According to HISS, a neutral vacancy on the silicon sublattice in As2 Nb1 Si2 Ti1 [P4mm, no. 99] (24 atoms per supercell) has an electronic density of states near the Fermi level (within about 0.4 eV) of 0.276 states/eV per atom.
At the PBEsol level, Pb substituting for Al in Y2InAlN4 [Pm] (1 in 4) shows a total spin magnetic moment of the cell of 0.926 μ_B and a maximum local spin moment of 0.188 μ_B.
At the HSE06 level, the (001) surface of Hf2Zr2C3 [P-1] (16.8 Å film) shows a theoretical E_gap of 0.00 eV.
According to rev-vdW-DF2, a neutral nickel-on-palladium antisite defect (site 3 of 3) in Ni1 Pd3 Si4 [Pm, no. 6] (pure-element reservoirs, 32-atom supercell) (remark: doubtful: it includes the strain energy of another functional's geometry) has a formation energy E_f of 0.09 eV.
According to r²SCAN+SOC, the (11-20) surface of Zr2TaC2N [P3m1] (9.7 Å film) has an electron work function of 3.11 eV.
According to r²SCAN+D3(BJ), a two-dimensional crystal of Mo4 Re1 S8 Se2 [Cm, no. 8] (2 ML) has a cleavage energy of 0.48 J/m^2.
At the PBEsol level, a slab model of the (110) surface of Cu5 Mg1 (thickness ≈ 10 Å, indexed as {311} in the underlying cubic cell, Ag substituted for the outermost Cu) shows a mean distance to the closest neighbouring atom of 2.492 Å, a vertical distance between the top and bottom atoms of 9.531 Å and a first-neighbor distance from a substitutional site to the film's host atoms of 2.520 Å.
At the EAM (force field) level, Al2 Ni3 [Fdd2, no. 43] shows a bulk modulus B of 170 GPa.